Calculated properties

1. HfNb₂Mo₈ in C2/m, (001) face, 13.7 Å film: r2SCAN meta-GGA DOS within ~0.2 eV of EF 0.763 states/eV per atom
2. TaCo₂ in Fd-3m: optB88-vdW DOS within ~0.4 eV of EF 1.400 states/eV per atom, spin polarisation in the vicinity of the Fermi level -8.55 %, maximum local spin moment 0.277 μ_B
3. molybdenum in Im-3m, Ce_Mo, 1 in 32: HSE06 hybrid DFT (remark: doubtful) DOS within ~0.4 eV of EF 0.466 states/eV per atom
4. Ca₂Cu₄Si₃P in P4mm, neutral Cu_Si (site 3 of 3), 40-atom cell: GGA-PBEsol DOS within ~0.4 eV of EF 0.280 states/eV per atom
5. Ba₂SrGe₆ in Immm: r2SCAN meta-GGA a-axis length 4.764 Å, cell length b 7.066 Å, lattice constant c 16.36 Å
6. Ti₂NiAl in I4/mmm, (100) face, 10.3 Å film: DFT-LDA DOS within ~0.2 eV of EF 1.107 states/eV per atom
7. Au₄C₆Se₃S₃ in P1: PET-OMAD-S (machine-learned potential) formation enthalpy 0.19 eV atom⁻¹
8. RhCo₄ in I4/mmm, (001) face, 8.7 Å film: PBEsol+SOC γ_surf 2.84 J/m2
9. InSnBi in I4mm, (100) face, 3.6 Å film: GGA-PBEsol work function φ 4.01 eV
10. Ti6GaSn2 in P31m, neutral Ga-on-Sn antisite, 27-atom cell, from the pure elements: GGA-PBEsol formation energy E_f 0.20 eV
11. gamma′-tetracobalt nitride, Fe_Co (12-fold site), 1 in 32: HSE06 hybrid DFT net μ_spin per cell 57.58 μ_B, maximum local spin moment 3.444 μ_B
12. CaYPt₂ in Fm-3m, (110) face, 7.3 Å film: HSEsol (remark: doubtful: it includes the strain energy of another functional's geometry) γ_surf 1.06 J/m2